First-principles data

When a defect pair of substitutional tin on the indium site and substitutional carbon on the oxygen site in bixbyite In2O3 in Ia-3, no. 206 (charge 0, spin 1/2, on the In site with 6 O at a mean 2.18 Å, about C1 symmetry, nucleus: In with 5 O at 2.12 to 2.29 Å and 1 C at 2.40 Å, 2.4 Å from the atom with the most spin) is calculated with HSE06 hybrid DFT (remark: the isotropic part lacks core polarization), the principal ¹¹⁵In hyperfine value (smallest in size) is 391 MHz, the principal ¹¹⁵In hyperfine value (middle in size) is 395 MHz and the principal ¹¹⁵In hyperfine value (largest in size) is 526 MHz.